{"formula": "Bi7SbO12", "sg": "P1", "xc": "TASK", "theoretical band gap [eV]": 3.46}
{"formula": "Cs2MnCl4Br2", "sg": "I4/mmm", "xc": "rSCAN", "remark": "doubtful", "hole mass (harmonic mean over directions) [m_e]": 1.832}
{"formula": "Fe6SnPb5", "sg": "Imm2", "xc": "PBEsol", "volume [Å³ per atom]": 18.8}
{"formula": "ZnTlAsSe", "sg": "R3m", "xc": "r2SCAN", "lowest optical phonon at the zone centre (negative if imaginary) [cm⁻¹]": 38.75, "mean lattice thermal conductivity at 300 K [W/(m K)]": 4.113, "lattice thermal conductivity across the c axis at 300 K [W/(m K)]": 4.291, "lattice thermal conductivity along the c axis at 300 K [W/(m K)]": 3.757, "mean lattice thermal conductivity at 300 K with a single isotope of each element [W/(m K)]": 4.139}
{"formula": "Cu4Sn2Se3STe2", "sg": "P1", "xc": "r2SCAN", "remark": "without LO-TO splitting", "highest zone-center phonon frequency [cm⁻¹]": 309}
{"formula": "TiOs2Sn", "sg": "Fm-3m", "xc": "rSCAN", "volume [Å³ per atom]": 15.6}
{"formula": "SrPdCu4", "sg": "P-6m2", "xc": "HSE06", "elastic constant C33 [GPa]": 155.2, "elastic constant C44 [GPa]": 36.08, "Poisson's ratio (Hill average)": 0.319, "longitudinal speed of sound in a polycrystal [km/s]": 4.143, "transverse speed of sound in a polycrystal [km/s]": 2.135, "elastic Debye temperature [K]": 277.7}
{"formula": "Sc2GeTe", "sg": "R3m", "xc": "revTPSS", "density of states within about 0.2 eV of the Fermi level [states/eV per atom]": 0.296, "mean Fermi velocity [10⁵ m/s]": 4.040}